{"compound": "AlB4As5", "space_group": "R3m", "method": "PBEsol", "Debye temperature ΘD from the average sound velocity [K]": 517.9}
{"compound": "TiNiGe", "space_group": "P-6m2", "method": "PBEsol", "Debye temperature ΘD from the average sound velocity [K]": 473.5}
{"compound": "rhombohedral CdZn₄SSe₄", "space_group": "R3m", "method": "PBEsol", "Debye temperature ΘD from the average sound velocity [K]": 259.1}
{"compound": "α-Ti", "method": "PBEsol", "Debye temperature ΘD from the average sound velocity [K]": 399.7, "measured": "Debye temperature = 426 K (α, hcp)"}
{"compound": "MgCd2WO6", "space_group": "R3", "method": "r2SCAN", "Debye temperature ΘD from the average sound velocity [K]": 446.3}
{"compound": "Ta2NbMoP4", "space_group": "Pmm2", "method": "PBEsol", "Debye temperature ΘD from the average sound velocity [K]": 509.4}
{"compound": "orthorhombic Fr₂ZnTe₂", "space_group": "Ibam", "method": "PBEsol", "Debye temperature ΘD from the average sound velocity [K]": 94.67}
{"compound": "TaVMoRu", "space_group": "P4mm", "method": "HSE06", "Debye temperature ΘD from the average sound velocity [K]": 441.3}
{"compound": "trigonal TiCoS₂", "space_group": "P3̄1m", "method": "PET-OMat-S (machine-learned potential)", "Debye temperature ΘD from the average sound velocity [K]": 353.3}
{"compound": "monoclinic Ba₄ZnCuO₆", "space_group": "C2/m", "method": "PBEsol", "Debye temperature ΘD from the average sound velocity [K]": 312.8}
{"compound": "tetragonal LuRuZn₂", "space_group": "I4/mmm", "method": "PBEsol", "Debye temperature ΘD from the average sound velocity [K]": 269.4}
{"compound": "hexagonal MoRuGe", "space_group": "P6̄m2", "method": "PBEsol", "Debye temperature ΘD from the average sound velocity [K]": 429.4}
{"compound": "tetragonal NiAg₄", "space_group": "I4/m", "method": "PBEsol", "Debye temperature ΘD from the average sound velocity [K]": 253.8}
{"compound": "tetragonal CdMg₂SeTe₂", "space_group": "I4̄m2", "method": "PBEsol", "Debye temperature ΘD from the average sound velocity [K]": 185.1}
{"compound": "NbSi3C3Sn", "space_group": "Pm", "method": "PBEsol", "Debye temperature ΘD from the average sound velocity [K]": 539.5}
{"compound": "KAgAcScSe4", "space_group": "P2/m", "method": "PBEsol", "Debye temperature ΘD from the average sound velocity [K]": 202.4}